Compound & System & Theory & Remark & Result \\
\hline
a-InGaZnO4 cooled at a rate of 270 × 10¹² K/s & O atom (bonded to 2 In and 1 Zn at 1.87 to 2.15 Å), defect-free quenched configuration #5 & r2SCAN meta-GGA & such values missed their lab check; a learned potential made the glass & quadrupole coupling C_Q of ¹⁷O 2.67 MHz; field-gradient asymmetry η 0.07 \\
amorphous SiO2 with 4.1 OH groups/nm² & C atom (bonded to 3 H and In; C-In 2.16 Å) of intact adsorbed InMe3, areal coverage of 0.69 per square nanometer & HSE06 ΔSCF on r²SCAN+rVV10 geometries & its lab check passed, but had no case like this; one small patch, and a learned potential made the glass; the surface is metastable, as it has a lower form & core-level C 1s binding energy (from the vacuum level of the adsorbate-free surface, calibrated to one measured line) 288.68 eV \\